a shorted capacitor of polar (Pca21) Hf0.5Zr0.5O2 (001) between O-ended RuO2(100) electrodes, 8 cation planes thick, ordered alloy, rutile RuO2 strained to fit the film, abrupt single-domain model, polarization counted from cubic fluorite, with 1/2 O added for each outermost cation at its top interface, at the top electrode by LDA on r2SCAN+rVV10 geometries (remark: the same calculation in r2SCAN+rVV10 missed its lab check; sensitive to spin; includes any change in the interface's bonding) -> change in electron Schottky barrier height on polarization reversal (P away from minus toward the electrode) 0.02 eV